When the gas-phase abstraction reaction of Br atoms with GeH4 to give GeH3 and HBr is calculated with ωB97X-D3(BJ), the ΔS_r(T = 298 K, P = 1 bar) is 36.1 J/(mol K) and the zero-point energy difference (products minus reactants) is -9.3 kJ/mol. When the gas-phase ligand exchange Sc(Me-amd)Cp2 + Si2H6 → ScHCp2 + CH3NC(CH3)N(CH3)SiH2SiH3 (Me-amd: N,N'-dimethylacetamidinate) is calculated with ωB97X-D3(BJ), the ΔS_r(T = 298 K, P = 1 bar) is 12.9 J/(mol K) and the zero-point energy difference (products minus reactants) is 0.8 kJ/mol.